Task: estimate the r²SCAN-D4//PBE0-D3(BJ) result for the gas-phase reaction Hf(NEtMe)(OMe)3 → HfH(OMe)3 + MeN=CHMe (remark: not checked against measurements; the saddle lies below the separated products).
Answer: enthalpy of activation, ΔH‡, at T = 298 K for one step 156.8 kJ/mol

Q: What does r²SCAN + Landauer transport give for the L12 Al3Sc Σ5 (210)[001] symmetric tilt boundary with Ag replacing Sc (2.68 solute atoms per nm²) (remark: this method missed its lab check on pure metals' clean boundaries; may not be converged)?
A: The RA_doped − RA_clean is 0.8 fΩ m², the specific resistance is 2.33 fΩ m², the electron reflection coefficient R (mean) is 57.3 % and the area-normalised Landauer conductance, G/A is 0.2457 ×10¹⁵ S/m².

Task: estimate the rev-vdW-DF2 result for EtI adsorbed on TiN(111), with a full layer of NH in the places of the next N (coverage 1.08 per nm², intact) (remark: not checked against measurements; an idealized termination).
Answer: E_ads (negative for stable adsorption) -0.38 eV

Q: What does r²SCAN on HSE06 geometries give for a vacancy of O next to a vacancy of Si in α-quartz SiO2 (space group P3221) (charge -1, spin 1/2, about C1 symmetry, nucleus: O with 1 Si at 1.59 Å, with the most spin) (remark: in a test radical the isotropic part was over 25% off the all-electron value)?
A: The ¹⁷O isotropic hyperfine coupling constant is -84.8 MHz and the anisotropic part b of the ¹⁷O hyperfine interaction (A∥ = a_iso + 2b) is -74.0 MHz.

Task: estimate the r²SCAN+rVV10 result for one Ag atom on free-standing monolayer h-BN with a 21.8° tilt boundary of pentagons and heptagons, with N-N bonds (at the transition state for passing through).
Answer: E_def of the sheet 8.28 eV

Task: estimate the PBE0-D3(BJ)//ωB97X-D3(BJ) result for the gas-phase oxidative addition Rh(EtCp) + Si2H6 → Rh(EtCp)(SiH3)2 (remark: the same calculation in ωB97M-V missed its lab check on transition metals' reaction enthalpies; a species has a lower, rearranged form).
Answer: enthalpy change of the reaction at 298 K -225.7 kJ/mol

Q: What does one-shot HSE06 on r²SCAN+rVV10 orbitals and geometries give for an m-HfO2 (110) slab in vacuum (P21/c, 3 cation layers) (bare) (remark: not checked against measurements; it may have no barrier to the lower form; only metastable; the k-mesh can miss a band edge)?
A: The ionization potential (IP) at the face with the higher vacuum level is 6.27 eV, the surface ionization potential on the side where the vacuum level lies lower is 6.16 eV, the EA (higher-vacuum-level surface) is 1.77 eV, the E_vac − E_CBM on the side where the vacuum level is lower is 1.66 eV and the calculated bandgap (counting any surface states) is 4.50 eV.

Task: estimate the PW6B95-D3(BJ)//ωB97X-D3(BJ) result for the gas-phase silylation CuCl + Si2Cl6 → Cu(SiCl3) + SiCl4 (remark: not checked against measurements).
Answer: enthalpy change of the reaction at 298 K -41.4 kJ/mol

Q: What does r²SCAN+rVV10 give for the band of the Si-H stretch of SiH3 bonded to Ge (2 modes per cell) at the reacting site after the step Si2H6(g) → SiH3* + SiH3* (at two bonded surface atoms (bare Ge and bare Ge)) on otherwise hydrogen-terminated Si(110) surface (1.3 nm² cell) (remark: the product may have lower forms)?
A: The mean bond distance of the stretching bonds is 1.479 angstrom and the longitudinal interatomic force constant (Cartesian IFC) of the bond is 17.1 eV/Å².

Q: What does r²SCAN+rVV10 give for the reaction SiCl4 → SiCl3* + Cl* (dissociative adsorption) on bare Ru(0001) (1.01 nm² cell) (remark: not checked against measurements)?
A: The adsorption energy before reaction, E(adsorbed) − E(separated) is -0.81 eV and the E_rxn at the most stable site found (product vs. separated reactants) is -3.40 eV.

Q: What does RPBE on rescaled rev-vdW-DF2 geometries give for inward diffusion of F at the Si-terminated C54-TiSi2(111) surface (axes a < b < c, 1.5 F atoms/nm², from its most stable site on the surface to that up to 2.15 Å deep) (remark: not checked against measurements; the clean surface is partly reconstructed)?
A: The zero-point-exclusive overall barrier height is 3.41 eV.

Task: estimate the DFT-r2SCAN result for MgO (space group Fm-3m, #225) (in tension along [100], other stresses relaxed) (remark: past the first instability in r2SCAN).
Answer: ρv² of the slowest elastic wave at 12.5% elongation 30.6 GPa and ρv² of the slowest elastic wave at 15% elongation 16.7 GPa